Calculations on the (110) surface of MgZrPdCu (F-43m) (11.3 Å film) with HSE06 (remark: doubtful: it includes the strain energy of another functional's geometry) yield a surface energy of 1.44 J/m².
Calculations on the (010) surface of La2CuSn6 (Amm2) (4.5 Å film) with HISS (remark: doubtful: it includes the strain energy of another functional's geometry) yield a surface energy of 0.80 J/m².
Calculations on a (100)-oriented MgTiO$_{3}$ surface (P$\bar{1}$, #2) (20.1 Å slab) with r2SCAN+rVV10 yield a surface energy of 1.00 J/m².
With optB88-vdW, we obtain for the (010) surface of NbPdSi (Pnma) (3.7 Å film) (remark: doubtful: it includes the strain energy of another functional's geometry) a surface energy of 2.11 J/m².
With MACE-MPA-0 (machine-learned potential), we obtain for a (010)-oriented Sr$_{2}$Zn$_{3}$O$_{5}$ surface (Immm, #71) (8.4 Å slab) a surface energy of 0.67 J/m².
Calculations on the (001) surface of Ag2Cu3Al (P2/m) (13.1 Å film) with r2SCAN yield a surface energy of 1.20 J/m².
Calculations on the (100) surface of HfFeGe (P4/nmm) (9.6 Å film) with LDA (remark: doubtful: it includes the strain energy of another functional's geometry) yield a surface energy of 2.66 J/m².
With HSE06, we obtain for the (010) surface of InAlPAs (Cm) (6.1 Å film) a surface energy of 0.77 J/m².
Calculations on a (11$\bar{2}$0)-oriented NiCuAl$_{2}$ surface (R3m, #160) (5.5 Å slab) with r2SCAN yield a surface energy of 1.44 J/m².
With SOGGA, we obtain for a (10$\bar{1}$1)-oriented RhPt$_{4}$ surface (R$\bar{3}$m, #166) (9.5 Å slab) (remark: doubtful: it includes the strain energy of another functional's geometry) a surface energy of 2.45 J/m².
Calculations on a (10$\bar{1}$0)-oriented CoAl$_{6}$Ge$_{2}$ surface (P$\bar{6}$2m, #189) (17.2 Å slab) with PET-OMat-S (machine-learned potential) yield a surface energy of 0.66 J/m².
With MEAM (force field), we obtain for a (001)-oriented Ca$_{4}$Mg surface (P$\bar{4}$2$_{1}$c, #114) (7.7 Å slab) a surface energy of 0.53 J/m².
With r2SCAN+D3(BJ), we obtain for the (11-20) surface of Zn4SSe2Te (R3m) (6.0 Å film) a surface energy of 0.52 J/m².
With r2SCAN, we obtain for a (100)-oriented In$_{2}$GaAsSb$_{2}$ surface (I$\bar{4}$m2, #119) (8.8 Å slab) a surface energy of 0.49 J/m².
Calculations on a (101)-oriented Mg$_{3}$IrAu$_{2}$ surface (P4/mmm, #123) (15.0 Å slab) with PBEsol yield a surface energy of 1.53 J/m².
With HSE06, we obtain for a (110)-oriented Mg$_{4}$ScZn$_{5}$ surface (P4/mmm, #123) (4.6 Å slab) (remark: doubtful: it includes the strain energy of another functional's geometry) a surface energy of 0.80 J/m².
Calculations on a (11$\bar{2}$0)-oriented LiBaP surface (P6$_{3}$/mmc, #194) (6.7 Å slab) with r2SCAN yield a surface energy of 0.85 J/m².
Calculations on the (100) surface of CrIr (Pmma) (6.3 Å film) with SevenNet-l3i5 (machine-learned potential) yield a surface energy of 2.82 J/m².
With BEEF-vdW, we obtain for a (101)-oriented Pt$_{2}$Ni$_{3}$Al$_{5}$ surface (P4/mmm, #123) (5.8 Å slab) (remark: doubtful: it includes the strain energy of another functional's geometry) a surface energy of 1.96 J/m².
With MACE-MPA-0 (machine-learned potential), we obtain for the (110) surface of MoCu5 (P4/mmm) (7.2 Å film) a surface energy of 1.58 J/m².
Calculations on a (110)-oriented ordered Mg$_{0.5}$Hg$_{0.5}$Te surface (I$\bar{4}$2d, #122) (11.4 Å slab) with N12 yield a surface energy of 0.17 J/m².
Calculations on a (010)-oriented Sr$_{6}$SeTe$_{5}$ surface (C2/m, #12) (13.9 Å slab) with r2SCAN yield a surface energy of 0.63 J/m².
Calculations on a (110)-oriented Ti$_{3}$TaRu$_{4}$ surface (P4/mmm, #123) (4.3 Å slab) with PBEsol yield a surface energy of 2.56 J/m².
With HSE06, we obtain for the (010) surface of ScTeSe (Cmcm) (21.7 Å film) (remark: doubtful: it includes the strain energy of another functional's geometry) a surface energy of 0.60 J/m².